Calculated properties

At the PBEsol+DMFT level, a Cd substitutional on Al in Cr3Si-type triniobium aluminide (25% Cd substitution) shows a highest long-lived on-site d-electron moment in the paramagnetic (PM) phase of 0.175 Bohr magnetons and a largest equal-time local magnetic moment of any d shell of 1.752 Bohr magnetons. According to r2SCAN+SOC, a Rh substitutional on Ti in C54 titanium disilicide (12.5% Rh substitution) has a DOS near EF (about ±0.4 eV) of 0.371 states/eV per atom. According to TM, the (11-20) surface of Ta3Ru4Al in R-3m (10.9 Å film) has a DOS near EF (about ±0.2 eV) of 0.525 states/eV per atom. According to DFT-r2SCAN, Sc5SeS5 in P-1 has a length of lattice vector a of 5.245 Å, a b of 6.400 Å and a unit cell dimension c of 7.417 Å. According to DFT (LDA), PdSn4 (101) in P4/nbm (8.5 Å thick layer) (remark: doubtful: it includes the strain energy of another functional's geometry) has a γ_surf of 0.68 J/m². At the r2SCAN+D3(BJ) level, a Bi substitutional on Ti in Ti2SnS6 in P-31m (site fraction 1/6) shows a length of lattice vector a of 6.184 Å, a unit cell dimension c of 5.798 Å, an average nearest-neighbor distance at the 6-coordinate dopant site of 2.658 Å and a relative change in volume per atom of 3.834 %. According to DFT-PBEsol, a Pt substitutional on Cu in Sc4AgCu in P4/mmm (site fraction 1/4) has a substitution energy of -2.13 eV. At the MACE-MPA-0 (machine-learned potential) level, GdScGe in I4/mmm shows a formation energy from the elements of -0.75 eV per atom. According to MACE-MPA-0 (machine-learned potential), a neutral Zn vacancy (next to 1 Pt and 2 Zn) in La3Pt2Zn4 in C2/m (supercell size: 27 atoms, reference: pure elements) has a ΔEf of 1.07 eV. At the GAM level, a Sn substitutional on Mg in Mg2WPd9 in P4/mmm (site fraction 1/8) (remark: doubtful: it includes the strain energy of another functional's geometry) shows a substitution energy of -0.98 eV. At the DFT-HSE06 level, Ga5N2As2Sb in R3m shows a calculated electronic band gap of 0.00 eV. At the DFT-r2SCAN level, MnCoPt4Ni8 in P-1 shows a calculated electronic band gap of 0.00 eV. According to DD-PBE0, zinc-blende beryllium polonide in F-43m has a calculated maximum gap around the Fermi energy of 2.202 eV and a calculated HOMO-LUMO gap of 2.202 eV. At the DFT-PBEsol level, a Bi substitutional on As (site 1 of 2) in Sc4As3Te in P63/mmc (4.17% Bi substitution) shows a DOS near EF (about ±0.4 eV) of 0.291 states/eV per atom. At the DFT-r2SCAN level, a Pd substitutional on Ni (next to 8 Au and 4 Ni) in Ni3Au5 in Cmmm (site fraction 1/12) (remark: doubtful) shows a net spin magnetic moment per cell of 6.984 Bohr magnetons. At the r2SCAN+D3(BJ) level, Sc6Se5S (010) in C2/m (5.7 Å thick layer) shows a γ_surf of 1.11 J/m².